Calculated properties

When a Zn atom (bonded to 4 O; 2.68 Å from the defect) at interstitial H (charge -1; as a hydroxyl; nearest metals Zn at 2.4 Å, Zn at 2.5 Å, Zn at 2.7 Å, In at 3.2 Å and Ga at 3.3 Å) in low-density amorphous InGaZnO4 (5.53 g/cm³) is calculated with LAK on r2SCAN geometries (remark: such values missed their lab check; a learned potential made the glass; it may ionize in a larger cell; metals trap two of the electrons, and in HSE06 such forms are almost never as stable as charge +1; includes a lasting rearrangement of the glass), the electric quadrupole interaction constant C_Q(⁶⁷Zn) is -12.2 MHz.